Compound	Case	Theory	Remark	Result
unmodified iridium (111)	ordered monolayer of the thiol C2H6S (R-SH → RS* + ½ H2, R = ethyl), 3.93 molecules per square nanometre, with 1 in the computational cell	optB88-vdW on rev-vdW-DF2 geometries	not checked against measurements; a thicker slab probably binds a little more strongly	SAM formation energy per molecule vs the unfunctionalized surface and gas-phase precursor (negative if exothermic) -1.81 eV
AlN	complex formed by a substitutional Li impurity at the Al site and a substitutional Zn impurity at the Al site, charge 0, spin 3/2, about Cs symmetry, nucleus: N with 2 Al at 1.86 Å, 1 Li at 1.96 Å and 1 Zn at 2.04 Å, 3.46 Å from the atom with the most spin	r²SCAN on HSE06 geometries	-	¹⁴N NQCC 4.97 MHz; net spin within the atom's Voronoi cell 0.655 electrons
single Sn adatom at a close-packed step of Mo(110)	-	r²SCAN+rVV10	the slab's magnetism may be an artefact	step attachment energy at the ascending step edge, relative to the terrace (negative if bound to the step) -0.751 eV
non-crystalline In–Ga–Zn oxide with [In]:[Ga]:[Zn] = 1:4:1	H atom (neighbours Zn at 1.67 Å (which has 4 O), In at 1.82 Å (5 O); nearest O at 2.44 and 2.55 Å) at interstitial H (charge -1; as H on metal; nearest metals Zn at 1.7 Å, In at 1.8 Å, Ga at 2.8 Å, Ga at 2.9 Å and Ga at 3.4 Å)	LAK on r²SCAN geometries	such values missed their lab check, which had only other elements; a learned potential made the glass; usually not the lowest form at this charge	²H QCC (C_Q) 0.080 MHz; EFG asymmetry parameter η 0.17
α-cristobalite SiO2(101) with 4.9 single silanols per nm²	reaction O-H* + Nb(OEt)5 → O-Nb(OEt)4* + EtOH (first ligand exchange), 1.63 nm² cell	HSE06-D3(BJ)//r²SCAN+rVV10	not checked against measurements	reactant adsorption energy (negative if bound) -1.55 eV; net energy change from isolated reactants to isolated products -1.07 eV; final-state energy with the by-product desorbed, referenced to the isolated reactants (best site found) -1.40 eV; reaction energy from isolated reactants to adsorbed products (before desorption) -1.95 eV; volatile by-product desorption energy 0.88 eV
gaseous WHEt5	name: pentaethylhydridotungsten	G0W0@ωB97X-D3(BJ)//ωB97X-D3(BJ)	not checked against measurements	binding energy of occupied level 1 counted down from the HOMO, degenerate levels counted once 8.6 eV; binding energy of occupied level 2 counted down from the HOMO, degenerate levels counted once 8.9 eV; binding energy of occupied level 3 counted down from the HOMO, degenerate levels counted once 9.2 eV; binding energy of occupied level 4 counted down from the HOMO, degenerate levels counted once 9.7 eV; binding energy of occupied level 5 counted down from the HOMO, degenerate levels counted once 10.8 eV; binding energy of occupied level 6 counted down from the HOMO, degenerate levels counted once 11.7 eV
a Si dangling bond (backed by three Si) near the interface of HfSiO4 on Si(001)	0.5 Å into the Si from interface 2, the lower (001) face of Si against HfSiO4, total charge +1, reaction: Si-H → bare Si + H in a nearby bond	HISS	one path at one site in one model; the same calculation in HSE06 missed its lab check	transition-state total energy relative to the neutral passivated site plus a hole at the Si valence-band top 2.26 eV; EFS relative to neutral passivated site + hole at Si VBM 1.60 eV
a bilayer of WSiGeN4 (N-Si-N-W-N-Ge-N from the bottom) on MoSi2N4 sliding from AbBcBbA BaAcAaB to AbBcBbA CbBaBbC stacking	sites lettered from the bottom, anions in capitals, strained to a common lattice	HSE06-D3(BJ) on r²SCAN+rVV10 geometries	not checked against measurements	change in the electrostatic potential offset (upper vacuum plateau minus lower) 0.6 mV; switchable 2D sheet polarization (half the size of the change in dipole per area normal to the plane) 0.003 pC/m